crystal	system	theory	shortest Ni-N distance (center to ligand) [Å]	longest Ni-N distance (center to ligand) [Å]	smallest N-Ni-N angle [degrees]	largest N-Ni-N angle [degrees]
gaseous Ni(Me-amd)2⁺	doublet, cation of: bis(N,N'-dimethylacetamidinato)nickel	ωB97X-D3(BJ)	1.850	1.864	70	179